strontium lanthanum ruthenium oxide Sr2LaRuO6 (P-1) by DFT-HSE06 (remark: not the ground state) → largest spin moment on one atom 1.900 μB
AgPdSn<sub>2</sub> intermetallic (P4/mmm, No. 123) by DFT-HSE06 → volume 20 Å³/atom
chalcopyrite MgSiN<sub>2</sub>, +3% [110] uniaxial strain by PET-OMat-S (machine-learned potential) → energy relative to the unstrained cell 5.831 meV/atom, uniaxial stress, positive in tension 5.636 GPa
Pb<sub>4</sub>CdSTe<sub>4</sub> (R-3m, No. 166) by DFT-r2SCAN → mean electron effective mass 0.19 m_e
wurtzite InAs (P6<sub>3</sub>mc, No. 186), -1.5% isotropic strain within the (0001) plane by DFT-r2SCAN → energy relative to the unstrained cell 5.175 meV/atom, mean in-plane stress, positive in tension -1.968 GPa
PtS<sub>2</sub>Cl<sub>2</sub> (C2/m, No. 12), +2.4% strain along [010], no Poisson relaxation by vdW-DF3-opt2 → energy relative to the unstrained cell 4.282 meV/atom, uniaxial stress, positive in tension 3.005 GPa
CsKYInCl<sub>6</sub> (R3, No. 146) by PET-MAD-S 1.6 (machine-learned potential) → formation energy -2.2 eV/atom
ZnCuGaAl intermetallic (Cmme, No. 67) by optB88-vdW → formation energy 0.0 eV/atom